DFT results

SiP in C2/m; r2SCAN+rVV10; m$_{e}$*: 0.51 m_0
hexagonal TlZnGd in P6$_{3}$/mmc, #194; r2SCAN; CIE L*: 78; color coordinate a*: 0.00; CIE 1976 b* coordinate: 4; CIELAB chroma C*: 4
tetragonal BiPt$_{2}$Er$_{5}$ in I4/mcm, #140; r2SCAN; C11: 97.8 GPa; C12: 57.7 GPa; C13: 64.1 GPa; C33: 78.5 GPa; C44: 41.2 GPa; C66: 29.8 GPa
KNpF5 in C2/c; r2SCAN+U; magnetization M: 0.00 μ_B/atom
tetragonal Pt$_{9}$HfSc$_{2}$ in P4/mmm, #123; r2SCAN; C11: 330 GPa; C12: 178 GPa; C13: 178 GPa; C33: 328 GPa; C44: 125 GPa; C66: 124 GPa
rhombohedral GdLi$_{2}$IO$_{6}$ in R$\bar{3}$, #148; r2SCAN; C11: 199 GPa; C12: 53.0 GPa; C13: 79.5 GPa; C33: 189 GPa; C44: 72.2 GPa; C14: -21.8 GPa
CaLa2Sb2 in P4/mbm; r2SCAN+rVV10; theoretical E$_{g}$: 0.00 eV
orthorhombic SnGaRbTe$_{3}$ in Cmcm, #63; r2SCAN+rVV10; plasma frequency ω$_{p}$: 1.22 eV; Fermi velocity v$_{F}$ (rms): 5.95 ×10⁵ m/s; product of resistivity and mean free path: 213 ×10⁻¹⁶ Ω m²; minimum plasma frequency: 0.39 eV; maximum plasma energy ħω_p: 1.90 eV; ρλ along the most favorable axis: 94.1 ×10⁻¹⁶ Ω m²